DFT results

Compound	Symmetry	Functional	Remark	Result
WCo2Ni	I4/mmm	PBEsol	-	bulk modulus K 296 GPa
Al3NO3	R-3m	r2SCAN	without LO-TO splitting	highest-frequency Γ mode without LO–TO splitting 882 cm⁻¹